A15 Nb3Pt (Pm-3n), aluminum-for-platinum substitution, 1/8 substitution; HSE06 hybrid DFT; density of states within about 0.4 eV of the Fermi level 0.691 states/eV per atom
Cu3Au-type MnNi3, arsenic-for-nickel substitution, 1/24 substitution; r2SCAN meta-GGA (remark: doubtful); net spin moment of the cell 44.01 μB
ordered In1.5Ga1.5NAs2 (Cm), phosphorus-for-nitrogen substitution, 1/6 substitution; HSE06 hybrid DFT; calculated gap between filled and empty levels 0.017 eV
ordered MgSe0.5Te0.5 (110) (I-42d), film thickness 8.8 Å; HSE06 hybrid DFT; calculated smallest direct gap 3.464 eV
La2FeZnC (P4/mmm), Ga substituting for Zn, 25% Ga; r2SCAN meta-GGA; density of states within about 0.4 eV of the Fermi level 0.709 states/eV per atom; spin polarisation near the Fermi level -12.64 %; net spin moment of the cell 4.249 μB; largest spin moment on one atom 1.692 μB
CaNbB4 (11-20) (P6/mmm), film thickness 6.2 Å; r2SCAN+D3(BJ); calculated band gap 0.0 eV
B11 TiAu (P4/nmm), Zr substituting for Au, 12.5% Zr; r2SCAN meta-GGA; lattice constant a 3.359 Å; lattice constant c 6.069 Å; mean distance from the doped site to its 14 nearest neighbours 3.033 Å; change in volume per atom 1.702 %
NbRu3 (P63/mmc), (0001) surface, 4.3 Å film; HSEsol; calculated band gap 0.0 eV [experiment: bulk NbRu3 (phase not stated): band gap 0 eV (a metal, no gap)]